Calculated properties

Q: What does DFT-PBE give for L12 ScPt3 in Pm-3m?
A: The density of states N(E) averaged over approximately EF ± 0.2 eV is 0.654 states/eV per atom and the average electron speed at the Fermi level is 3.964 10⁵ m/s.

Task: estimate the DFT-PBEsol result for NiAg3 in I4/mmm (remark: doubtful).
Answer: density of states N(E) averaged over approximately EF ± 0.2 eV 0.515 states/eV per atom

Task: estimate the DFT-PBEsol result for WGe2 in I4/mmm (applied [100]–[001] shear of +4.5%).
Answer: density of states N(E) averaged over approximately EF ± 0.2 eV 0.280 states/eV per atom, average electron speed at the Fermi level 4.832 10⁵ m/s, E(ε) − E(0) 14.35 meV per atom and shear stress 6.952 GPa

Q: What does DFT-r2SCAN give for FeLaSi in P4/nmm (-1.5% strain applied along the [001] axis)?
A: The density of states N(E) averaged over approximately EF ± 0.2 eV is 0.901 states/eV per atom, the E(ε) − E(0) is 0.628 meV per atom and the uniaxial tensile stress (negative in compression) is -0.576 GPa.

Q: What does DFT-PBE give for ZnFe6Si in P2/m (uniaxially strained by +1.6% along [100], zero transverse strain)?
A: The density of states N(E) averaged over approximately EF ± 0.2 eV is 0.631 states/eV per atom, the spin polarization near the Fermi level is -7.26 %, the largest on-site spin moment is 2.509 Bohr magnetons, the E(ε) − E(0) is 2.620 meV per atom and the uniaxial tensile stress (negative in compression) is 4.580 GPa.

Q: What does DFT-PBEsol give for ZrSiCSn in Pmm2?
A: The density of states N(E) averaged over approximately EF ± 0.2 eV is 0.656 states/eV per atom and the average electron speed at the Fermi level is 3.467 10⁵ m/s.

Q: What does DFT (LDA) give for ZrNbO4 in P4/mmm (+2.4% uniaxial strain along [001])?
A: The density of states N(E) averaged over approximately EF ± 0.2 eV is 0.766 states/eV per atom, the E(ε) − E(0) is 8.223 meV per atom and the uniaxial tensile stress (negative in compression) is 10.64 GPa.

Q: What does DFT (LDA) give for MoWN2 in P-3m1 ((0001) biaxial strain, ε = +0.5%)?
A: The density of states N(E) averaged over approximately EF ± 0.2 eV is 0.416 states/eV per atom and the average electron speed at the Fermi level is 7.619 10⁵ m/s.

Q: What does DFT-PBEsol give for VHfN2 in P-6m2?
A: The density of states N(E) averaged over approximately EF ± 0.2 eV is 0.433 states/eV per atom, the average electron speed at the Fermi level is 3.343 10⁵ m/s, the isotropic shear modulus μ (Hill approximation) is 157.4 GPa, the E_VRH is 401.5 GPa, the C11 is 512.2 GPa and the C12 is 184.6 GPa.

Task: estimate the DFT-PBE result for ReMoTe4 in P-6m2 (P = 6 GPa).
Answer: density of states N(E) averaged over approximately EF ± 0.2 eV 0.595 states/eV per atom

Task: estimate the revPBE result for W2Nb in P-3m1.
Answer: density of states N(E) averaged over approximately EF ± 0.2 eV 0.803 states/eV per atom and average electron speed at the Fermi level 5.497 10⁵ m/s

Task: estimate the DFT-PBE result for NbHfSe4 in P-4m2.
Answer: density of states N(E) averaged over approximately EF ± 0.2 eV 0.872 states/eV per atom